* La4Ni2InGe4 in C2/m: DFT (r2SCAN) average interband ε₂ between 800 and 2500 nm 30